Calculated properties

HSE06 predicts that Si on Hf's site next to interstitial O in HfZrO4 (Pc) (polar orthorhombic phase, Hf and Zr in alternate (001) planes, charge +1, spin 1/2, about C1 symmetry) (remark: this charge is never the stable one) has a total spin-up minus spin-down population of the Hf atoms of 0.01 electrons, a total spin-up minus spin-down population of the O atoms of 1.00 electrons, a total spin-up minus spin-down population of the Si atoms of -0.01 electrons and a total spin-up minus spin-down population of the Zr atoms of 0.00 electrons.

HSE06 gives the point defect Hg_Hf in monoclinic hafnium(IV) oxide (-3 charge state, S = 1/2, symmetry close to C1) (remark: this charge is never the stable one) a total spin-up minus spin-down population of the Hf atoms of 0.09 electrons, a total spin-up minus spin-down population of the Hg atoms of 0.46 electrons and a total spin-up minus spin-down population of the O atoms of 0.46 electrons.

r2SCAN on HSE06 geometries gives Sr_La-Hf_La in hexagonal lanthanum sesquioxide (#164) (+1 charge state, S = 1/2, symmetry close to C1) (remark: a lower, rearranged state exists) a total spin-up minus spin-down population of the Hf atoms of -0.01 electrons, a total spin-up minus spin-down population of the La atoms of -0.01 electrons, a total spin-up minus spin-down population of the O atoms of 1.02 electrons and a total spin-up minus spin-down population of the Sr atoms of 0.00 electrons.

HSE06 predicts that Si_Hf-Si_Hf in zircon-type hafnium(IV) silicate (-1 charge state, S = 1/2, symmetry close to C1) (remark: this charge is never the stable one) has a total spin-up minus spin-down population of the Hf atoms of 0.00 electrons, a total spin-up minus spin-down population of the O atoms of 0.37 electrons and a total spin-up minus spin-down population of the Si atoms of 0.63 electrons.